DFT results

| Crystal | Space group | System | Theory | Result |
|---|---|---|---|---|
| W4MoGe5Si5 | Cm | neutral Ge vacancy (next to 2 Ge, 3 Si and 5 W), 30-atom cell | r2SCAN+SOC | density of states within about 0.4 eV of the Fermi level 0.321 states/eV per atom |
| Ga<sub>2</sub>AlAs<sub>3</sub>(010) surface | Cc | 6.9 Å film | HLE16 | ionization potential 6.48 eV |